Simulation summary

KCo2ScS4 [P-3m1] | DFT (r2SCAN) | formation energy per atom -1.2 eV per atom